Simulation summary

[LAK with a full core hole on r2SCAN geometries] non-crystalline InGaZnO4, O atom (of a hydroxyl; neighbours In at 2.14 Å (which has 6 O), Zn at 2.21 Å (6 O); H at 0.981 Å; 0.98 Å from the defect) at interstitial H (charge +1; as a hydroxyl; nearest metals Zn at 2.5 Å, Zn at 2.5 Å, In at 2.6 Å, In at 2.8 Å and In at 3.1 Å), 1 eV broadening, energy scale calibrated to ZnO's measured peak (remark: such values missed their lab check; a learned potential made the glass; includes a lasting rearrangement of the glass): onset energy of the oxygen K-edge NEXAFS spectrum at the 0.25 Mb level = 532.44 eV, O K-edge XAS centroid (528–548 eV) = 538.99 eV, O K-edge XAS peak position (1st of 2 peaks) = 535.8 eV, photon energy of O K-edge absorption peak 2 of 2 = 538.4 eV